r2SCAN meta-GGA run on RuSiAsP (Pnma), (111) surface finished: E_surf = 1.49 J/m^2
r2SCAN meta-GGA run on TlMg₆Zn₇Te₇Se₇ (0001) surface (R3, no. 146) (remark: may be polar) finished: E_surf = 0.48 J/m^2
r2SCAN meta-GGA run on ScTi2Tc4 (R-3m), (10-10) surface finished: E_surf = 2.77 J/m^2
r2SCAN meta-GGA run on LiCaLaTeO₆ (011) surface (Pc, no. 7) (remark: perhaps lowered by a distortion) finished: E_surf = 0.90 J/m^2
r2SCAN meta-GGA run on KTh₂Te₃ (011̄2) surface (P3̄m1, no. 164) finished: E_surf = 0.39 J/m^2
r2SCAN meta-GGA run on K₄ZnO₃ (001) surface (Cc, no. 9) (remark: perhaps lowered by a distortion) finished: E_surf = 0.50 J/m^2
r2SCAN meta-GGA run on ordered In₀.₂₅Al₀.₇₅P (010) surface (Pmn2₁, no. 31) finished: E_surf = 0.82 J/m^2
r2SCAN meta-GGA run on RbInO₂ (001) surface (Pbca, no. 61) finished: E_surf = 0.82 J/m^2
r2SCAN meta-GGA run on Hf₂Ru₅Ga₂ (112̄1) surface (P3̄m1, no. 164) finished: E_surf = 2.29 J/m^2
r2SCAN meta-GGA run on In2P3N7 (C2/c), (001) surface finished: E_surf = 1.01 J/m^2
r²SCAN+rVV10 run on hcp Xe (P63/mmc), (11-21) surface finished: E_surf = 0.07 J/m^2
r2SCAN meta-GGA run on NiB (P42/nmc), (112) surface, no spin finished: E_surf = 1.63 J/m^2
r2SCAN meta-GGA run on ZnAl₆SiP₈ (112̄0) surface (P3m1, no. 156) finished: E_surf = 0.96 J/m^2
r2SCAN meta-GGA run on CaB2O4 (Pbcn), (102) surface finished: E_surf = 0.59 J/m^2
r2SCAN meta-GGA run on La(SeO3)F (P21/c), (110) surface finished: E_surf = 0.43 J/m^2
r2SCAN meta-GGA run on Li₉Mg₈Ni₂ (010) surface (Cmmm, no. 65), spin-paired calculation finished: E_surf = 0.44 J/m^2
r²SCAN+rVV10 run on Li₂NbO₃ (103) surface (Immm, no. 71) finished: E_surf = 1.12 J/m^2
r²SCAN+U+rVV10 run on TlFe(CO₃)(SeO₃) (P1, no. 1), (011̄)-oriented surface finished: E_surf = 0.25 J/m^2
r2SCAN meta-GGA run on Ag₃Sn₅P₆ (0001) surface (R3m, no. 160) finished: E_surf = 0.27 J/m^2
r2SCAN meta-GGA run on GdRh₃ (011̄2) surface (R3̄m, no. 166) finished: E_surf = 1.90 J/m^2
r2SCAN meta-GGA run on Ni₁₂Si (110) surface (Im3̄, no. 204) finished: E_surf = 2.27 J/m^2
r2SCAN meta-GGA run on Ba3Sc2Te2O12 (P-4m2), (001) surface (remark: may be polar) finished: E_surf = 1.15 J/m^2
r2SCAN meta-GGA run on TaPt7 (P4/mmm), (100) surface finished: E_surf = 1.88 J/m^2
r2SCAN meta-GGA run on RbYO₂ (101̄4) surface (R3̄m, no. 166) finished: E_surf = 0.59 J/m^2
r2SCAN meta-GGA run on Ca₄Ru₆O₁₉ (100) surface (I23, no. 197) finished: E_surf = 0.90 J/m^2
r2SCAN meta-GGA run on La2SnO (P3121), (11-21) surface finished: E_surf = 0.84 J/m^2
r2SCAN meta-GGA run on YPtAs (0001) surface (P6₃/mmc, no. 194) finished: E_surf = 1.42 J/m^2
r2SCAN meta-GGA run on ThFe₃Hg₂ (101̄0) surface (P6/mmm, no. 191) (remark: perhaps lowered by a distortion) finished: E_surf = 1.06 J/m^2
r2SCAN meta-GGA run on ZrTaRu₂ (111) surface (Fm3̄m, no. 225) finished: E_surf = 2.35 J/m^2
r²SCAN+rVV10 run on Bi₃SbTe₂ (101̄) surface (C2/c, no. 15) finished: E_surf = 0.36 J/m^2
r2SCAN meta-GGA run on Mg₃Hf₄Co₄Cu₃Sb₇ (123̄2) surface (R3, no. 146), spin-paired calculation (remark: may be polar) finished: E_surf = 1.54 J/m^2
r²SCAN+rVV10 run on Cs₂C₁₄Te₃ (001) surface (P1̄, no. 2) finished: E_surf = 0.18 J/m^2